Simulation summary

Formula; System; Functional; Isotropic ¹³C hyperfine coupling constant [MHz]; Axial component b of the carbon-13 hyperfine tensor (A∥ = a + 2b) [MHz]; net spin within the atom's Voronoi cell [electrons]; p-projected spin magnetization within the atom's PAW sphere [electrons]
4H-CSi; C(Si)-Sc(Si) pair, 4H polytype, charge 0, spin 1/2, on the hexagonal site of Si and the quasi-cubic site of Si, about Cs symmetry, nucleus: C with 3 C at 1.41 to 1.55 Å, part of the defect, 2.74 Å from the atom with the most spin; HSE06 hybrid DFT; 8.36; -2.08; -0.012; -0.016